Calculated properties

## amorphous oxide of Ga and Zn in the atomic ratio 1:5, Zn atom (bonded to 4 O; 2.78 Å from the defect) at interstitial H (charge -1; as H on metal; nearest metals Zn at 1.8 Å, Zn at 1.8 Å, Zn at 2.6 Å, Zn at 2.8 Å and Zn at 2.8 Å)
LAK on r2SCAN geometries results
remark: such values missed their lab check; a learned potential made the glass; usually not the lowest form at this charge
quadrupole coupling C_Q of ⁶⁷Zn: -15.1 MHz

## amorphous oxide of Ga and Zn in the atomic ratio 1:1, Zn atom (bonded to 4 O and 1 H; to 4 O without the defect; 2.20 Å from the defect) at interstitial H (charge -1; as H on metal; nearest metals Zn at 1.6 Å, Zn at 2.2 Å, Zn at 2.4 Å, Zn at 2.8 Å and Ga at 2.8 Å)
r2SCAN meta-GGA results
remark: such values missed their lab check; a learned potential made the glass; usually not the lowest form at this charge; includes a lasting rearrangement of the glass
quadrupole coupling C_Q of ⁶⁷Zn: -34.6 MHz
field-gradient asymmetry η: 0.88